[r²SCAN+rVV10] oxygen-deficient tetragonal Hf0.75Zr0.25O2 (P42/nmc), 6.25% of O sites vacant with no charge compensation, fully relaxed Hf24Zr8O60 supercell, one special quasi-random structure: effective coordination number of Hf = 6.3, mean bond length of Hf = 2.127 Å, effective coordination number of Zr = 5.8, mean bond length of Zr = 2.155 Å, effective coordination number of O = 3.3, mean bond length of O = 2.134 Å
[r²SCAN+rVV10] polar orthorhombic (Pca21) Hf0.5Zr0.5O2 with uncompensated vacancies on 1.56% of the O sites, (001) film at 0% biaxial strain, one quasi-random Hf16Zr16O63 cell: effective coordination number of Hf = 6.8, mean bond length of Hf = 2.133 Å, effective coordination number of Zr = 6.5, mean bond length of Zr = 2.143 Å, effective coordination number of O = 3.4, mean bond length of O = 2.136 Å
[r²SCAN+rVV10] CaHfO3 (perovskite), coherent (001) layer, biaxial misfit strain u_m = 0%, Pnma phase (remark: not checked against measurements; functionals give different space groups): effective coordination number of Hf = 6, largest displacement of Hf from its ideal site = 0.00 Å, largest displacement of O from its ideal site = 0.62 Å
[r²SCAN+rVV10] oxygen-deficient tetragonal Hf0.75Zr0.25O2 (P42/nmc), 3.12% of O sites vacant with no charge compensation, fully relaxed Hf24Zr8O62 supercell, one special quasi-random structure: effective coordination number of Hf = 6.6, mean bond length of Hf = 2.137 Å, effective coordination number of Zr = 6.2, mean bond length of Zr = 2.160 Å, effective coordination number of O = 3.3, mean bond length of O = 2.142 Å